- bare Co(0001) surface, ordered monolayer of the phosphonic acid C2H7O3P (R-PO(OH)2 → RPO3H* + ½ H2, R = ethyl), 3.81 molecules per nm², 1 per cell: BEEF-vdW on rev-vdW-DF2 geometries (remark: not checked against measurements; uncertain by about 0.2 μB) adsorbate-induced shift in the spin moment of the FM slab 0.1 μB per molecule
- bare Ni(111) surface, ordered monolayer of the thiol C4H10S (R-SH → RS* + ½ H2, R = butyl), 4.81 molecules per nm², 1 per cell: r²SCAN+rVV10 on rev-vdW-DF2 geometries (remark: not checked against measurements; uncertain by about 0.2 μB) adsorbate-induced shift in the spin moment of the FM slab -0.3 μB per molecule